Computed values

indium zinc oxide (amorphous, 2 In per 1 Zn), O atom (bonded to 4 In and 1 Zn; to 3 In and 1 Zn without the defect; 2.88 Å from the defect) at an O vacancy holding one H (charge +1; as H on metal; the missing O was bonded to 3 In and 1 Zn; nearest metals Zn at 2.2 Å, In at 2.2 Å, In at 2.3 Å, In at 2.3 Å and Zn at 3.4 Å)
functional: HSE06 on r²SCAN geometries
remark: such values missed their lab check; a learned potential made the glass
nuclear quadrupole coupling constant C_Q of ¹⁷O: -2.13 MHz

amorphous InGaZnO$_{4}$ with a low mass density of 5.53 g cm⁻³, O atom (bonded to 2 Ga and 1 Zn; 3.79 Å from the defect) at interstitial H (charge -1; as a hydroxyl; nearest metals Zn at 2.5 Å, Zn at 2.5 Å, In at 2.6 Å, Ga at 2.7 Å and Ga at 2.9 Å)
functional: LAK on r²SCAN geometries
remark: such values missed their lab check; a learned potential made the glass; metals trap two of the electrons, and in HSE06 such forms are almost never as stable as charge +1
nuclear quadrupole coupling constant C_Q of ¹⁷O: 5.92 MHz

gallium zinc oxide (amorphous, 5 Ga per 1 Zn), O atom (bonded to 3 Ga; 3.16 Å from the defect) (the lower in coupling of 2 such) at interstitial H (charge +1; as a hydroxyl; nearest metals Ga at 2.5 Å, Ga at 2.5 Å, Zn at 2.6 Å, Zn at 2.9 Å and Ga at 3.1 Å)
functional: HSE06 on r²SCAN geometries
remark: such values missed their lab check; a learned potential made the glass
nuclear quadrupole coupling constant C_Q of ¹⁷O: 3.61 MHz

a-Ga$_{2}$O$_{3}$, O atom (bonded to 3 Ga at 1.80 to 1.90 Å), defect-free, quenched sample 4
functional: LAK on r²SCAN geometries
remark: such values missed their lab check; a learned potential made the glass
nuclear quadrupole coupling constant C_Q of ¹⁷O: 4.45 MHz

amorphous mixed oxide of indium, gallium and zinc in the atomic proportions 3:1:2, O atom (neighbours Ga at 1.89 Å (which has 4 O), Zn at 1.95 Å (4 O), Ga at 1.95 Å (5 O); 2.87 Å from the defect) at an O vacancy (charge +2; the missing O was bonded to 1 In, 1 Ga and 2 Zn; nearest metals Zn at 2.6 Å, Zn at 2.9 Å, Ga at 3.1 Å, In at 3.1 Å and In at 3.4 Å)
functional: DFT (r2SCAN)
remark: such values missed their lab check; a learned potential made the glass; includes a lasting rearrangement of the glass
nuclear quadrupole coupling constant C_Q of ¹⁷O: 6.18 MHz
electric field gradient asymmetry parameter: 0.40

amorphous mixed oxide of indium, gallium and zinc in the atomic proportions 1:1:4, O atom (bonded to 4 Zn; 3.36 Å from the defect) at interstitial H (charge -1; as H on metal; nearest metals Zn at 1.7 Å, Zn at 1.8 Å, Zn at 2.4 Å, Zn at 2.6 Å and Zn at 2.6 Å)
functional: LAK on r²SCAN geometries
remark: such values missed their lab check; a learned potential made the glass; usually not the lowest form at this charge
nuclear quadrupole coupling constant C_Q of ¹⁷O: -2.43 MHz

indium gallium oxide (amorphous, 1 In per 1 Ga), O atom (bonded to 2 In and 1 Ga; 2.52 Å from the defect) at interstitial H (charge -1; as a hydroxyl; nearest metals Ga at 2.4 Å, Ga at 2.5 Å, Ga at 2.5 Å, Ga at 2.8 Å and In at 2.9 Å)
functional: LAK on r²SCAN geometries
remark: such values missed their lab check; a learned potential made the glass; it may ionize in a larger cell; metals trap two of the electrons, and in HSE06 such forms are almost never as stable as charge +1; includes a lasting rearrangement of the glass
nuclear quadrupole coupling constant C_Q of ¹⁷O: 4.65 MHz

amorphous In-Ga-Zn oxide (In:Ga:Zn = 4:2:3), O atom (bonded to 2 In and 2 Zn; 3.37 Å from the defect) at interstitial H (charge -1; as a hydroxyl; nearest metals Zn at 2.3 Å, Zn at 2.5 Å, Zn at 2.7 Å, In at 2.7 Å and In at 2.8 Å)
functional: LAK on r²SCAN geometries
remark: such values missed their lab check; a learned potential made the glass; it may ionize in a larger cell; metals trap two of the electrons, and in HSE06 such forms are almost never as stable as charge +1
nuclear quadrupole coupling constant C_Q of ¹⁷O: 2.70 MHz

amorphous mixed oxide of indium, gallium and zinc in the atomic proportions 4:1:1, O atom (bonded to 3 In and 1 Ga; 3.08 Å from the defect) at an O vacancy holding one H (charge +1; as H on metal; the missing O was bonded to 2 In, 1 Ga and 1 Zn; nearest metals Ga at 2.0 Å, Zn at 2.2 Å, In at 2.4 Å, In at 2.6 Å and In at 2.8 Å)
functional: DFT (r2SCAN)
remark: such values missed their lab check; a learned potential made the glass
nuclear quadrupole coupling constant C_Q of ¹⁷O: 3.80 MHz
electric field gradient asymmetry parameter: 0.49